* model 3 of the SiO$_{2}$/Si(001) interface, interstitial H (charge +1; 0.5 Å into the amorphous SiO2 from the interface; nearest its centre are H at 0.0 Å, Si at 1.5 Å and O at 2.4 Å) in a stack: PBEsol on HSE06 geometries (remark: atoms' shifts narrowly missed their lab check; one small model of the interface; includes a wider rearrangement of the stack) initial-state Si 2p BE with the defect minus that without it, for one atom 1.5 Å from the defect center 0.64 eV, initial-state O 1s BE with the defect minus that without it, for one atom 2.4 Å from the defect center 0.71 eV, initial-state O 1s BE with the defect minus that without it, for one atom 2.5 Å from the defect center 0.62 eV, initial-state O 1s BE with the defect minus that without it, for one atom 2.6 Å from the defect center 2.44 eV, initial-state O 1s BE with the defect minus that without it, for one atom 2.7 Å from the defect center 0.45 eV, initial-state O 1s BE with the defect minus that without it, for one atom 2.9 Å from the defect center 0.42 eV